According to G0W0@r2SCAN, wolframite-type scandium orthotantalate has a lowest direct Eg^QP (G0W0 from r2SCAN) of 6.35 eV and a direct QP gap minus fundamental QP gap (G_0W_0 from r2SCAN) of 0.00 eV.

At the DFT-r2SCAN level, Ti4Tc4Si7 (211) (space group I4/mmm) shows a surface energy σ of 1.93 J m-2.

According to r2SCAN+rVV10, Ba3SiO (space group C2/c) has a ΔEf of -1.29 eV/atom.

At the r2SCAN+rVV10 level, NaAgSnTe2 (space group P4/nmm) shows a ΔEf of -0.49 eV/atom.

According to DFT-r2SCAN, CdBe4Te5 (space group I-4m2) has an optical dielectric constant calculated with r2SCAN of 7.10.

According to an optimally tuned hybrid, MgSi4C4O (space group P-3m1) has a calculated E_gap of 3.38 eV.

According to DFT-r2SCAN, GdBi3O6 (space group P-4) has a volume per atom of 18.0 Å³ per atom.

According to DFT-r2SCAN, InRe3N6 (space group P-62m) has a density of 10.57 g cm⁻³, a decomposition energy ΔEd (compound minus competing phases) of 23 meV/atom and an energy of cohesion of 5.51 eV/atom.

According to BEEF-vdW, on RPBE's structures, NiAg6Au17 (101) (space group Immm) has a ΔE_COOH* (BEEF-vdW) of -0.39 eV, a ΔE(*COOH) − ΔE(*HCOO) from DFT with BEEF-vdW of 0.30 eV and a ΔE_HCOO* (BEEF-vdW) of -0.69 eV.

According to DFT-HSE06, Mg14Cd10Zn3Se26 (space group R3m) has a calculated direct band gap of 2.27 eV.

According to DFT-r2SCAN, Ba8BiZn4W3O24 (space group Pm-3m) has a ΔEf of -2.51 eV/atom.

According to DFT-r2SCAN, TmTiGe (space group P4/nmm) (remark: 4f moments left out) has a net magnetic moment μ of 0.17 μB/atom.